tetragonal As$_2$Ga$_4$NP (space group I$\bar{4}$), (001) in-plane biaxial strain of +1%
functional: PET-OMAD-S (machine-learned potential)
energy difference ΔE with respect to the unstrained lattice: 1.497 meV atom⁻¹
⟨σ$_∥$⟩ (tension positive): 1.268 GPa